Calculated properties

We ran harmonic transition-state theory on r²SCAN+rVV10//rev-vdW-DF2 on cyclo[CCCH2CH2CHCHCHCH2]* → cyclo[CCCH2CH2CCHCHCH2]* + H* on Rh(211) (remark: the same calculation in rev-vdW-DF2 missed its lab check on barriers; the slab's lower magnetic state isn't used) and found that its log10 of the forward rate constant in s⁻¹ (200 °C) is 6.2, its log10 of the forward rate constant in s⁻¹ (300 °C) is 7.5, its log10 of the forward rate constant in s⁻¹ (400 °C) is 8.3 and its log10 of the backward rate constant in s⁻¹ (300 °C, per site at unit coverages) is 7.9. When CCHCCO(a) → CCHC(a) + CO(a) on the ruthenium (10-11) surface is calculated with harmonic transition-state theory on optB88-vdW//rev-vdW-DF2 (remark: the same calculation in rev-vdW-DF2 missed its lab check on barriers), the log10 of the forward rate constant in s⁻¹ (200 °C) is 9.4, the log10 of the forward rate constant in s⁻¹ (300 °C) is 10.0, the log10 of the forward rate constant in s⁻¹ (400 °C) is 10.5 and the log10 of the backward rate constant in s⁻¹ (300 °C, per site at unit coverages) is 3.5. When the elementary step CH3CH* + O* → CH2CH* + OH* on Mo(111) is calculated with harmonic transition-state theory on rev-vdW-DF2 (remark: this method missed its lab check on barriers), the log10 of the forward rate constant in s⁻¹ (200 °C, per site at unit coverages) is 3.0, the log10 of the forward rate constant in s⁻¹ (300 °C, per site at unit coverages) is 4.5, the log10 of the forward rate constant in s⁻¹ (400 °C, per site at unit coverages) is 5.6 and the log10 of the backward rate constant in s⁻¹ (300 °C, per site at unit coverages) is 6.8.